DFT results

HSE06 gives Ti6Nb3NiPd2 (space group Cmmm, No. 65) (+2.25% shear strain between [100] and [001]) a calculated bandgap of 0.0 eV.